{"formula": "CaLaPd", "sg": "Cmcm", "xc": "PBEsol", "Θ_D (elastic) [K]": 165.8}
{"formula": "ZnZr3", "sg": "Pmmm", "xc": "HSE06", "Θ_D (elastic) [K]": 237.9}
{"formula": "MoN2Ta", "sg": "Cmc2_1", "xc": "PBEsol", "Θ_D (elastic) [K]": 631.4}
{"formula": "strontium zinc oxysulfide", "sg": "P6_3mc", "xc": "PBEsol", "Θ_D (elastic) [K]": 336.7}
{"formula": "BeZn4Se5", "sg": "R3m", "xc": "PBEsol", "Θ_D (elastic) [K]": 294.4}
{"formula": "Hf2Pd", "sg": "I4/mmm", "xc": "r2SCAN", "Θ_D (elastic) [K]": 260.0}
{"formula": "ordered ZnS0.2Se0.8", "sg": "I-4", "xc": "PBEsol", "Θ_D (elastic) [K]": 287.4}
{"formula": "Lu2S2Te", "sg": "P-3m1", "xc": "PBEsol", "Θ_D (elastic) [K]": 214.3}
{"formula": "AgNiP", "sg": "F-43m", "xc": "PBEsol", "Θ_D (elastic) [K]": 267.4}
{"formula": "KNaLi2Be4SbP3", "sg": "Cm", "xc": "PET-OMAD-S (machine-learned potential)", "Θ_D (elastic) [K]": 404.8}
{"formula": "BiClSr2", "sg": "R-3m", "xc": "BEEF-vdW", "Θ_D (elastic) [K]": 142.9}
{"formula": "AsLi2NbO6", "sg": "R-3", "xc": "PBEsol", "Θ_D (elastic) [K]": 777.7}
{"formula": "Cs2PbCl2Br2", "sg": "I4/mmm", "xc": "PBEsol", "Θ_D (elastic) [K]": 124.7}
{"formula": "GaMoW", "sg": "I4mm", "xc": "PBEsol", "Θ_D (elastic) [K]": 372.9}
{"formula": "ordered CaSe0.8Te0.2", "sg": "I4/m", "xc": "HSE06", "Θ_D (elastic) [K]": 314.7}
{"formula": "Bi2O2Sr2Te3", "sg": "C2/m", "xc": "PBEsol", "Θ_D (elastic) [K]": 183.1}